Computed values

Q: What does HSE06 + SOC give for holes in RbTlO2 [R-3m]?
A: The thermopower at 600 K for a doping level of 1e+18 cm⁻³ is 851 uV/K, the thermopower at 600 K for a doping level of 1e+19 cm⁻³ is 653 uV/K, the thermopower at 600 K for a doping level of 1e+20 cm⁻³ is 455 uV/K and the thermopower at 600 K for a doping level of 1e+21 cm⁻³ is 261 uV/K.

Task: estimate the r2SCAN + SOC result for holes in Ag3MoO3F3 [R3].
Answer: thermopower at 600 K for a doping level of 1e+18 cm⁻³ 782 uV/K, thermopower at 600 K for a doping level of 1e+19 cm⁻³ 584 uV/K, thermopower at 600 K for a doping level of 1e+20 cm⁻³ 386 uV/K and thermopower at 600 K for a doping level of 1e+21 cm⁻³ 190 uV/K

Task: estimate the r2SCAN + SOC result for electrons in Li2CrO4 [R-3] (remark: The electrons are so heavy that they may hop rather than move in bands, which the calculation assumes).
Answer: thermopower at 600 K for a doping level of 1e+18 cm⁻³ -863 uV/K, thermopower at 600 K for a doping level of 1e+19 cm⁻³ -664 uV/K, thermopower at 600 K for a doping level of 1e+20 cm⁻³ -466 uV/K and thermopower at 600 K for a doping level of 1e+21 cm⁻³ -267 uV/K

Q: What does r2SCAN + SOC give for p-type carriers in K<sub>2</sub>AgNbS<sub>4</sub> [Fddd]?
A: The thermopower at 600 K for a doping level of 1e+18 cm⁻³ is 710 uV/K, the thermopower at 600 K for a doping level of 1e+19 cm⁻³ is 512 uV/K, the thermopower at 600 K for a doping level of 1e+20 cm⁻³ is 316 uV/K and the thermopower at 600 K for a doping level of 1e+21 cm⁻³ is 141 uV/K.

Q: What does r2SCAN + SOC give for electrons in the conduction band of BaAl<sub>2</sub>Si<sub>2</sub>O<sub>8</sub> [P2<sub>1</sub>/c]?
A: The thermopower at 600 K for a doping level of 1e+18 cm⁻³ is -488 uV/K, the thermopower at 600 K for a doping level of 1e+19 cm⁻³ is -293 uV/K and the thermopower at 600 K for a doping level of 1e+20 cm⁻³ is -120 uV/K.

Task: estimate the r2SCAN + SOC result for holes in MgSn2O5 [Cmcm].
Answer: thermopower at 600 K for a doping level of 1e+18 cm⁻³ 772 uV/K, thermopower at 600 K for a doping level of 1e+19 cm⁻³ 573 uV/K, thermopower at 600 K for a doping level of 1e+20 cm⁻³ 375 uV/K and thermopower at 600 K for a doping level of 1e+21 cm⁻³ 180 uV/K

Task: estimate the HSE06 + SOC result for electrons in the conduction band of LuCuO<sub>2</sub> [P6<sub>3</sub>/mmc].
Answer: thermopower at 600 K for a doping level of 1e+18 cm⁻³ -611 uV/K, thermopower at 600 K for a doping level of 1e+19 cm⁻³ -415 uV/K, thermopower at 600 K for a doping level of 1e+20 cm⁻³ -240 uV/K and thermopower at 600 K for a doping level of 1e+21 cm⁻³ -111 uV/K

Task: estimate the HSE06 + SOC result for p-type carriers in alpha-RbN<sub>3</sub>.
Answer: thermopower at 600 K for a doping level of 1e+18 cm⁻³ 745 uV/K, thermopower at 600 K for a doping level of 1e+19 cm⁻³ 547 uV/K, thermopower at 600 K for a doping level of 1e+20 cm⁻³ 351 uV/K and thermopower at 600 K for a doping level of 1e+21 cm⁻³ 170 uV/K

Q: What does HSE06 + SOC give for electrons in the conduction band of K<sub>2</sub>U<sub>2</sub>O<sub>7</sub> [P2<sub>1</sub>/c]?
A: The thermopower at 600 K for a doping level of 1e+18 cm⁻³ is -676 uV/K, the thermopower at 600 K for a doping level of 1e+19 cm⁻³ is -478 uV/K, the thermopower at 600 K for a doping level of 1e+20 cm⁻³ is -281 uV/K and the thermopower at 600 K for a doping level of 1e+21 cm⁻³ is -95 uV/K.

Task: estimate the HSE06 + SOC result for electrons in the conduction band of LiAsF<sub>6</sub>·3H<sub>2</sub>O [P6<sub>3</sub>mc].
Answer: thermopower at 600 K for a doping level of 1e+18 cm⁻³ -573 uV/K, thermopower at 600 K for a doping level of 1e+19 cm⁻³ -376 uV/K, thermopower at 600 K for a doping level of 1e+20 cm⁻³ -188 uV/K and thermopower at 600 K for a doping level of 1e+21 cm⁻³ -51 uV/K

Task: estimate the r2SCAN+U + SOC result for electrons in the conduction band of La<sub>2</sub>CoAlO<sub>6</sub> [R-3].
Answer: thermopower at 600 K for a doping level of 1e+18 cm⁻³ -718 uV/K, thermopower at 600 K for a doping level of 1e+19 cm⁻³ -520 uV/K, thermopower at 600 K for a doping level of 1e+20 cm⁻³ -324 uV/K and thermopower at 600 K for a doping level of 1e+21 cm⁻³ -142 uV/K

Q: What does HSE06 + SOC give for p-type carriers in La<sub>2</sub>GeMoO<sub>8</sub> [I-4]?
A: The thermopower at 600 K for a doping level of 1e+18 cm⁻³ is 832 uV/K, the thermopower at 600 K for a doping level of 1e+19 cm⁻³ is 634 uV/K, the thermopower at 600 K for a doping level of 1e+20 cm⁻³ is 435 uV/K and the thermopower at 600 K for a doping level of 1e+21 cm⁻³ is 237 uV/K.